Simulation summary

According to GGA-PBEsol, AgZn2GaS4 (space group I-42m) (remark: without LO-TO splitting) has a highest zone-center phonon frequency of 357 cm⁻¹.